Calculated properties

| Compound | Symmetry | System | Functional | Result | experimental value |
|---|---|---|---|---|---|
| CuPdSc2 | P4/mmm, no. 123 | in the Sc2PdAg lattice | PBEsol | c-axis electron-phonon resistivity at 300 K 28.36 uOhm cm; mean free path of electrons at 300 K 3.783 nm | - |
| Zn3S2Se | R3m | +4.5% biaxial strain in the (0001) plane | DSH | computed energy band gap 3.05 eV | - |
| BeZnB | F-43m | - | AM05 | computed energy band gap 0.00 eV | - |
| F6SrZr | Fm-3m, no. 225 | - | PET-MAD-S 1.6 (machine-learned potential) | volume 21.8 A^3/atom | - |
| Co4Fe6NiPt | C2/m, no. 12 | - | PET-OMat-S (machine-learned potential) | volume 12.0 A^3/atom | - |
| Au4Mg2Rh | I4/mmm, no. 139 | - | HSEsol | computed energy band gap 0.00 eV | - |
| Hg4STe3 | Cm, no. 8 | - | PBEsol | softest optical mode frequency at q = 0 (negative if unstable) 16.90 cm^-1 | - |
| ClSSb | P3m1, no. 156 | - | rVV10 | volume 26.8 A^3/atom | - |
| Cr3S2 | I4/mmm, no. 139 | - | HSE06+D3(BJ) | second-order elastic constant C33 122.3 GPa; second-order elastic constant C44 3.27 GPa; VRH Poisson's ratio 0.318 | - |
| BeH2 | I-42d, no. 122 | - | RS-DDH | computed minimum direct band gap 8.217 eV | - |
| MgNi2Zr | Fm-3m, no. 225 | - | PBEsol | intrinsic resistivity at 300 K 17.5 uOhm cm | - |
| 3C-CSi | - | (111) in-plane biaxial strain of +4.5% | r2SCAN | lattice parameter a 4.477 Å; mass density 2.973 g/cm3; average nearest-neighbor distance 1.890 Å; minimum first-shell distance around Si 1.890 Å; longest Si–X distance (X = first-shell neighbor) 1.955 Å; relative change in the (111) interplanar spacing -0.756 % | unstrained CSi (3C, F-43m): a = 4.359 Å (300 K), density 3.211 g/cm³ |